Simulation summary

Al8CuIr3 [P422] | DFT-PBEsol (remark: doubtful: the cell and its end members may not have kept one structure) | alloy formation enthalpy from the I4/mcm parent compounds Al2Cu and Al2Ir: 28.20 meV per atom